Computed values

Task: estimate the PBEsol result for MnInAl [Fmmm] (-0.8% biaxial strain in the (010) plane).
Answer: average volume per atom 17.5 Å^3/atom

Task: estimate the PET-OMat-S (machine-learned potential) result for PdNi6Cu2Sn3 [P-3m1] (at 6 GPa).
Answer: average volume per atom 13.1 Å^3/atom

Q: What does PBE give for trigonal PdNi₃Si₂ [P3̄m1, #164]?
A: The lattice parameter along the a axis is 3.951 angstrom, the lattice parameter c is 5.299 angstrom, the mass per unit volume is 7.851 g/cc, the average nearest-neighbor distance is 2.392 angstrom, the minimum first-shell coordination distance d_min of Si is 2.281 angstrom and the longest Si–neighbour distance in the first coordination sphere is 2.874 angstrom.

Task: estimate the AM05 result for HfTa2C3 [P-3m1].
Answer: average volume per atom 11.3 Å^3/atom

Task: estimate the PBE result for rhombohedral Au₄C₃ [R3̄m, #166].
Answer: computed band gap Eg 0.00 eV

Task: estimate the LDA result for Fe5Co2Ni3 [P2/m] (+2% uniaxial strain along [010]).
Answer: mean density of states in a window of roughly ±0.2 eV centred on EF 0.888 states/eV per atom, spin polarisation near the Fermi level -58.42 %, maximum local spin moment 2.646 μB, total energy per atom referenced to zero strain 2.650 meV/atom and uniaxial stress (tension positive) 3.977 GPa

Q: What does PET-OMat-S (machine-learned potential) give for rhombohedral AlBN₂ [R3m, #160] (under biaxial strain of +2% in the (0001) plane)?
A: The softest optical mode frequency at q = 0 (negative if unstable) is 306.9 cm⁻¹.

Task: estimate the PBEsol result for rhombohedral elemental antimony (under biaxial strain of -1.2% in the (0001) plane) (remark: doubtful: the k-mesh, or the interpolation on it, may be too coarse).
Answer: mean density of states in a window of roughly ±0.2 eV centred on EF 0.122 states/eV per atom

Q: What does PBE give for trigonal CaZnSSe [P3m1, #156]?
A: The directionally averaged hole effective mass (harmonic mean) is 0.537 m0.

Task: estimate the revPBE result for monoclinic BaSr₂Co₃O₆ [C2, #5].
Answer: mean density of states in a window of roughly ±0.4 eV centred on EF 0.496 states/eV per atom, spin polarisation near the Fermi level -93.88 % and maximum local spin moment 2.280 μB

Task: estimate the PBEsol+D3(BJ) result for tetragonal LaAlSi [I4₁md, #109] (under biaxial strain of +2% in the (001) plane).
Answer: total energy per atom referenced to zero strain 8.429 meV/atom and half-trace of the in-plane stress tensor (compression negative) 3.038 GPa

Q: What does PBEsol give for rhombohedral ordered AlP₀.₂As₀.₈ [R3m, #160]?
A: The softest optical mode frequency at q = 0 (negative if unstable) is 51.52 cm⁻¹, the direction-averaged optical dielectric constant is 9.289 and the direction-averaged n(0) is 3.048.

Q: What does PBEsol give for cubic VCr₂Sn [Fm3̄m, #225] (remark: doubtful)?
A: The compression modulus is 168 GPa.

Task: estimate the PBEsol result for Ag2NiGeO4 [Pmm2].
Answer: longest O–neighbour distance in the first coordination sphere 1.999 angstrom

Task: estimate the PBEsol result for trigonal Mg₂Hg₄Se₃Te₃ [P3m1, #156].
Answer: computed band gap Eg 0.00 eV

Q: What does r2SCAN give for orthorhombic ordered SrHf₀.₅Zr₀.₅O₃ [Pmm2, #25]?
A: The average volume per atom is 14.1 Å^3/atom.